Simulation summary

Compound  Space group  Method  Remark  Magnetization M [μ_B/atom]
NaCu2AlP2  Ibam  vdW-DF3-opt2  -  0.00
RbMn$_{2}$AlO$_{6}$  Cm, #8  r²SCAN+rVV10  the magnetic order is undecided  0.60